Simulation summary

amorphous InGaZnO4 (cooled at 3 K/ps), O atom (bonded to 3 Ga; 2.55 Å from the defect) at interstitial H (charge -1; as H on metal; nearest metals In at 1.8 Å, Ga at 2.1 Å, Ga at 2.6 Å, Ga at 2.8 Å and Ga at 2.8 Å) by r²SCAN (remark: not checked against measurements; a learned potential made the glass; usually not the lowest form at this charge; includes a lasting rearrangement of the glass; without the cell's charged background, about 0.2 eV higher per unit of positive charge; with the core hole its sign may differ) -> initial-state O 1s binding-energy shift (relative to its element's mean in the defect-free film) 0.11 eV, initial-state O 1s binding-energy shift (relative to the same atom without the defect) -0.40 eV
amorphous indium gallium zinc oxide with an atomic ratio of In:Ga:Zn = 2:1:1, O atom (bonded to 2 In and 1 Zn; 3.39 Å from the defect) (the higher in shift of 2 such) at an O vacancy (charge +2; the missing O was bonded to 4 In; nearest metals In at 2.1 Å, In at 2.2 Å, In at 2.6 Å, In at 2.9 Å and In at 3.5 Å) by r²SCAN (remark: not checked against measurements; a learned potential made the glass; without the cell's charged background, about 0.2 eV higher per unit of positive charge; with the core hole its sign may differ) -> initial-state O 1s binding-energy shift (relative to its element's mean in the defect-free film) -0.10 eV, initial-state O 1s binding-energy shift (relative to the same atom without the defect) -0.13 eV